Calculated properties

[harmonic transition-state theory on rev-vdW-DF2] reaction Sc(Me-amd)2* → Sc(Me-amd)* + Me-amd* on Al/Sc-terminated Al3Sc(111), Me-amd: N,N'-dimethylacetamidinate (remark: this method missed its lab check on barriers): log10 kf(200 °C) in s⁻¹ = 0.4, log10 kf(300 °C) in s⁻¹ = 2.4, log10 kf(400 °C) in s⁻¹ = 3.8, log10 of the reverse rate constant in s⁻¹ at 300 °C, per site at unit coverages = 8.2
[harmonic transition-state theory on RPBE//rev-vdW-DF2] the reaction Ir(cyclo[CCH2CH2CHCHCH2CH2CH])(EtCp)* → Ir(EtCp)* + cyclo[CCH2CH2CHCHCH2CH2CH]* on Ir(111) (remark: no saddle was found on the path): log10 kf(200 °C) in s⁻¹ = 1.2, log10 kf(300 °C) in s⁻¹ = 3.6, log10 kf(400 °C) in s⁻¹ = 5.3, log10 of the reverse rate constant in s⁻¹ at 300 °C, per site at unit coverages = -1.9
[harmonic transition-state theory on rev-vdW-DF2] CH3NC_ads → CH2NC_ads + H_ads on silicon-terminated Mo5Si3(110) (remark: this method missed its lab check on barriers): log10 kf(200 °C) in s⁻¹ = 4.9, log10 kf(300 °C) in s⁻¹ = 6.2, log10 kf(400 °C) in s⁻¹ = 7.1, log10 of the reverse rate constant in s⁻¹ at 300 °C, per site at unit coverages = 5.5
[harmonic transition-state theory on r2SCAN+rVV10//rev-vdW-DF2] the reaction MoO2(CH3)Br* → MoO2Br* + CH3* on Mo(110) (remark: the same calculation in rev-vdW-DF2 missed its lab check on barriers): log10 kf(200 °C) in s⁻¹ = 9.5, log10 kf(300 °C) in s⁻¹ = 10.1, log10 kf(400 °C) in s⁻¹ = 10.5, log10 of the reverse rate constant in s⁻¹ at 300 °C, per site at unit coverages = 7.1
[harmonic transition-state theory on rev-vdW-DF2] *COOH → *COH + *O over Ru(0001) (remark: this method missed its lab check on barriers): log10 kf(200 °C) in s⁻¹ = 1.2, log10 kf(300 °C) in s⁻¹ = 3.2, log10 kf(400 °C) in s⁻¹ = 4.7, log10 of the reverse rate constant in s⁻¹ at 300 °C, per site at unit coverages = -4.4
[harmonic transition-state theory on optB88-vdW//rev-vdW-DF2] reaction Al(CH3CH(CH2)CH3)3Cl* + Ti(N(CH3)2)2Cl* → Ti(CH3CH(CH2)CH3)(N(CH3)2)2Cl* + Al(CH3CH(CH2)CH3)2Cl* on Al-terminated γ-TiAl(110) (remark: the same calculation in rev-vdW-DF2 missed its lab check on barriers; a lower minimum lies just before the saddle): log10 of the forward reaction rate per site in s⁻¹ at unit coverages and 200 °C = -5.0, log10 of the forward reaction rate per site in s⁻¹ at unit coverages and 300 °C = -2.1, log10 of the forward reaction rate per site in s⁻¹ at unit coverages and 400 °C = 0.0
[harmonic transition-state theory on RPBE//rev-vdW-DF2] reaction Rh(Cp)* → Rh(cyclo[CCHCHCHCH])* + H* on Rh(211): log10 kf(200 °C) in s⁻¹ = 3.6, log10 kf(300 °C) in s⁻¹ = 5.4, log10 kf(400 °C) in s⁻¹ = 6.6, log10 of the reverse rate constant in s⁻¹ at 300 °C, per site at unit coverages = 7.2
[harmonic transition-state theory on r2SCAN+rVV10//rev-vdW-DF2] *CoCl2 → *CoCl + *Cl on the Al/Co-terminated CoAl(110) facet (remark: the same calculation in rev-vdW-DF2 missed its lab check on barriers; the energy of spin polarization is rev-vdW-DF2's; may be off by tenths of an eV, from the treatment of spin; may be too high, as its change with spin is borrowed; it probably has a faster way to split; no saddle was found on the path; the slab's lower magnetic state isn't used): log10 kf(200 °C) in s⁻¹ = 11.3, log10 kf(300 °C) in s⁻¹ = 11.8, log10 kf(400 °C) in s⁻¹ = 12.2
[harmonic transition-state theory on rev-vdW-DF2] the reaction HCl* + O* → OH* + Cl* on Ni/Si-terminated NiSi(111) (remark: this method missed its lab check on barriers): log10 of the forward reaction rate per site in s⁻¹ at unit coverages and 200 °C = 11.7, log10 of the forward reaction rate per site in s⁻¹ at unit coverages and 300 °C = 11.6, log10 of the forward reaction rate per site in s⁻¹ at unit coverages and 400 °C = 11.6, log10 of the reverse rate constant in s⁻¹ at 300 °C, per site at unit coverages = 0.6
[harmonic transition-state theory on optB88-vdW//rev-vdW-DF2] the reaction SiHCl3* → SiCl3* + H* on Si-terminated hexagonal MoSi2(10-11) (remark: the same calculation in rev-vdW-DF2 missed its lab check on barriers; DFT didn't follow the whole path): log10 kf(200 °C) in s⁻¹ = 8.3, log10 kf(300 °C) in s⁻¹ = 8.9, log10 kf(400 °C) in s⁻¹ = 9.4, log10 of the reverse rate constant in s⁻¹ at 300 °C, per site at unit coverages = 4.0, common logarithm of the reaction probability per molecule striking the surface from the gas at 300 °C = -2.8
[harmonic transition-state theory on r2SCAN+rVV10//rev-vdW-DF2] *SiHN(CH3)2 → *SiN(CH3)2 + *H on the Co/Si-terminated CoSi(100) facet (remark: the same calculation in rev-vdW-DF2 missed its lab check on barriers; the slab's lower magnetic state isn't used): log10 kf(200 °C) in s⁻¹ = 8.1, log10 kf(300 °C) in s⁻¹ = 9.1, log10 kf(400 °C) in s⁻¹ = 9.8
[harmonic transition-state theory on optB88-vdW//rev-vdW-DF2] the reaction CH3CCH* → CH3CC* + H* on Al-terminated Al3Ta(110) (remark: the same calculation in rev-vdW-DF2 missed its lab check on barriers): log10 kf(200 °C) in s⁻¹ = 0.9, log10 kf(300 °C) in s⁻¹ = 3.2, log10 kf(400 °C) in s⁻¹ = 4.7, log10 of the reverse rate constant in s⁻¹ at 300 °C, per site at unit coverages = 7.2, common logarithm of the reaction probability per molecule striking the surface from the gas at 300 °C = -0.3
[harmonic transition-state theory on optB88-vdW//rev-vdW-DF2] HfNCl2* dissociation to HfCl2* and N* on HfN(100) with mixed Hf/N termination (remark: the same calculation in rev-vdW-DF2 missed its lab check on barriers; the program warned about an electronic state): log10 kf(200 °C) in s⁻¹ = -19.1, log10 kf(300 °C) in s⁻¹ = -13.6, log10 kf(400 °C) in s⁻¹ = -9.6, log10 of the reverse rate constant in s⁻¹ at 300 °C, per site at unit coverages = 6.4
[harmonic transition-state theory on RPBE//rev-vdW-DF2] reaction Al(C2H5)(acac)* → Al(acac)* + C2H5* on Al-terminated θ-CuAl2(001), acac: acetylacetonate: log10 kf(200 °C) in s⁻¹ = 1.3, log10 kf(300 °C) in s⁻¹ = 3.3, log10 kf(400 °C) in s⁻¹ = 4.8
[harmonic transition-state theory on optB88-vdW//rev-vdW-DF2] reaction Mo(HN(CH3)2)(N(CH3)2)3(NH)* → Mo(N(CH3)2)3(NH)* + HN(CH3)2* on Mo/N-terminated β-Mo2N(001) (remark: the same calculation in rev-vdW-DF2 missed its lab check on barriers; the barrier may be too low, as DFT didn't follow the whole path; a much lower path may exist; the saddle is mainly another motion than the bond's breaking): log10 kf(200 °C) in s⁻¹ = -2.5, log10 kf(300 °C) in s⁻¹ = 0.7, log10 kf(400 °C) in s⁻¹ = 3.0, log10 of the reverse rate constant in s⁻¹ at 300 °C, per site at unit coverages = -10.5